{"formula": "In5Zn2Hf4", "sg": "No. 10", "xc": "r²SCAN", "optical absorption per unit volume of a small spherical particle in water between 400 and 700 nm [μm²/μm³]": 12, "optical absorption per unit volume of a small spherical particle in water between 700 and 1350 nm [μm²/μm³]": 4.1}
{"formula": "Bi3Eu5", "sg": "No. 193", "xc": "r²SCAN+rVV10", "optical absorption per unit volume of a small spherical particle in water between 400 and 700 nm [μm²/μm³]": 12, "optical absorption per unit volume of a small spherical particle in water between 700 and 1350 nm [μm²/μm³]": 4.6}